Simulation summary

crystal, case, theory, remark, result
alpha-cristobalite SiO2 (101) surface carrying 4.9 × 10¹⁴ single silanols/cm², "band of the Si-O stretch of OH bonded to Hf and Si (mixed with the bend of OH bonded to Si; motion of the slab's own bonds; 2 modes per cell) at the reacting site after the step O-HfCl3* + H2 → O-HfHCl2* + HCl (earlier: HfCl4 binds at O-H and loses Cl as HCl), cell covering 1.6 square nanometres", HSE06-D3(BJ), the product may have lower forms, mean internuclear distance r of the bonds taking part in the stretch 1.672 Å
otherwise H-covered Si(110), "band of the Si-H stretch of SiH bonded to three Si (2 modes per cell) beside the reacting site before the step AsH3(g) → AsH2* + H* (at two bonded surface atoms (bare Si and bare Si)), 1.3 nm² cell", r²SCAN+rVV10, -, "mean internuclear distance r of the bonds taking part in the stretch 1.496 Å; k_∥ (Cartesian, interatomic, along the bond) 15.7 eV/Å²"
clean Ru(0001), "band of the symmetric C-H stretch of CH3 bonded to C (one mode per cell) at the reacting site before the step Et* → CH2=CH2* + H* (earlier: Et is adsorbed alone), cell covering 1.0 square nanometres", GGA-PBEsol, -, mean internuclear distance r of the bonds taking part in the stretch 1.105 Å
β-Si3N4(0001) covered with NH2 (6.0 nm⁻²) and NH (6.0 nm⁻²), "band of the symmetric N-H stretch of weakly hydrogen-bonded NH2 bonded to Hf and Si (the lower in wavenumber of 2 such; one mode per cell) at the reacting site before the step N-HfCl(NH2)2* + NH3 → N-Hf(NH2)3* + HCl (earlier: HfCl4 binds at N-H and loses Cl as HCl, then NH3 replaces the grafted group's Cl with NH2, releasing HCl (twice)), cell covering 1.5 square nanometres", GGA-PBEsol, -, mean internuclear distance r of the bonds taking part in the stretch 1.033 Å